Calculated properties

* gaseous CBrI, name: bromoiodomethylene: binary-encounter-Bethe (BEB) theory on G0W0 levels//ωB97X-D3(BJ) (remark: not checked against measurements) total electron-impact ionization cross section at 10 eV 0.130 Å², total electron-impact ionization cross section at 12 eV 1.06 Å², total electron-impact ionization cross section at 15 eV 3.01 Å², total electron-impact ionization cross section at 20 eV 5.93 Å², total electron-impact ionization cross section at 30 eV 9.40 Å², total electron-impact ionization cross section at 50 eV 11.6 Å²